Computed values

Si5C4Ge (No. 8), V_C[0] (site 3 of 4), 30-atom supercell; r²SCAN; D(E) averaged from about 0.4 eV below to about 0.4 eV above EF: 0.096 states/eV per atom
TiCuAl4 (Cmmm), Fe substituting for Cu, 1 in 4; r²SCAN; D(E) averaged from about 0.4 eV below to about 0.4 eV above EF: 0.431 states/eV per atom
TiNbCuAl5 (No. 123); r²SCAN; D(E) averaged from about 0.4 eV below to about 0.4 eV above EF: 0.655 states/eV per atom
Cu (copper) (No. 225); DFT-LDA; D(E) averaged from about 0.4 eV below to about 0.4 eV above EF: 0.304 states/eV per atom; orientationally averaged unscreened plasma frequency: 9.275 eV; directionally averaged resistivity–mean free path product: 6.554 10⁻¹⁶ Ω m²; vs experiment: plasma energy 9 eV (approximate, Drude plasma energy)
KNaAu4 (No. 186); GGA-PBE; D(E) averaged from about 0.4 eV below to about 0.4 eV above EF: 0.241 states/eV per atom; ΔH_mix relative to KAu2 (P63/mmc) and NaAu2 (P63/mmc): 13.01 meV/atom
TaNb3S4Se4 (P3m1), In substituting for Nb (site 2 of 3), 1 in 9; PBE+D3(BJ) (remark: doubtful); D(E) averaged from about 0.4 eV below to about 0.4 eV above EF: 0.675 states/eV per atom
C15 YIr2 (Fd-3m), Pd substituting for Ir, 1 in 16; DFT-LDA; D(E) averaged from about 0.4 eV below to about 0.4 eV above EF: 0.697 states/eV per atom
inverse Heusler Mn2CoSi (F-43m); LAK; D(E) averaged from about 0.4 eV below to about 0.4 eV above EF: 0.717 states/eV per atom; largest single-site spin moment (m_max): 3.358 μB
MoReS4 (No. 12); PBE+D3(BJ); D(E) averaged from about 0.4 eV below to about 0.4 eV above EF: 0.411 states/eV per atom
ZnSnCTe (No. 160); GGA-PBE; D(E) averaged from about 0.4 eV below to about 0.4 eV above EF: 0.117 states/eV per atom
HfTa4C5 (tetratantalum hafnium pentacarbide) (No. 166), Nb_Hf, sublattice concentration 1/4; GGA-PBEsol; D(E) averaged from about 0.4 eV below to about 0.4 eV above EF: 0.292 states/eV per atom
fluorite-type cobalt disilicide (No. 225), N_i[0], 48-atom supercell; r²SCAN; D(E) averaged from about 0.4 eV below to about 0.4 eV above EF: 0.251 states/eV per atom
phi-AgIn2; GGA-PBEsol; D(E) averaged from about 0.4 eV below to about 0.4 eV above EF: 0.401 states/eV per atom
Sn3C2Ge (No. 156); rev-vdW-DF2; D(E) averaged from about 0.4 eV below to about 0.4 eV above EF: 0.192 states/eV per atom
Ba2TiRuO6 (No. 123), Bi_Ti, sublattice concentration 1/4; GGA-PBE; D(E) averaged from about 0.4 eV below to about 0.4 eV above EF: 0.312 states/eV per atom; spin polarization around the Fermi energy: -20.87 %; total spin moment ms of the cell: 9.108 μB
TiC (titanium carbide) (No. 194), V_Ti[0], 32-atom supercell; GGA-PBEsol; D(E) averaged from about 0.4 eV below to about 0.4 eV above EF: 0.249 states/eV per atom
VNbMo2O10 (No. 99); PW91 (remark: doubtful); D(E) averaged from about 0.4 eV below to about 0.4 eV above EF: 0.242 states/eV per atom; spin polarization around the Fermi energy: -9.10 %
Ta3CN2 (No. 40); GGA-PBEsol; D(E) averaged from about 0.4 eV below to about 0.4 eV above EF: 0.224 states/eV per atom
WMo2ReSe8 (No. 44); r2SCAN+SOC; D(E) averaged from about 0.4 eV below to about 0.4 eV above EF: 0.210 states/eV per atom
CsO2 (I4/mmm), neutral O vacancy, under -2% of biaxial strain in the (001) plane, 24-atom cell; AM05; D(E) averaged from about 0.4 eV below to about 0.4 eV above EF: 1.691 states/eV per atom
Pb3C2Ge (No. 156), B_C (site 2 of 2), doped with 25% boron; LDA (VWN); D(E) averaged from about 0.4 eV below to about 0.4 eV above EF: 0.250 states/eV per atom
Si4Ge3C (P-43m), Al substituting for Si, 6.25% Al; DFT-LDA; D(E) averaged from about 0.4 eV below to about 0.4 eV above EF: 0.164 states/eV per atom
Si7CGe6 (No. 1); DFT-LDA; D(E) averaged from about 0.4 eV below to about 0.4 eV above EF: 0.077 states/eV per atom
Nb2Mo2SSe7 (No. 156); DFT-LDA (remark: doubtful); D(E) averaged from about 0.4 eV below to about 0.4 eV above EF: 0.388 states/eV per atom